| Crystal | Space group | System | Method | Result |
|---|---|---|---|---|
| ordered Mg0.5Zn0.5O | P3m1 | (10-10) in-plane biaxial strain of -1% | r2SCAN | cell volume per atom 9 Å³/atom |
| W3Ta5 | Cmm2 | on the lattice of W3Mo5 | LDA | density of states N(E) averaged over approximately EF ± 0.2 eV 0.787 states/eV per atom |
| hcp Ir | P63/mmc | - | PET-MAD-S 1.6 (machine-learned potential) | lowest zone-center optical phonon frequency (negative if imaginary) 101.0 cm^-1 |
| NiAs-type NiTe | - | (0001) in-plane biaxial strain of -1.5% | SevenNet-l3i5 (machine-learned potential) | lowest zone-center optical phonon frequency (negative if imaginary) 41.05 cm^-1 |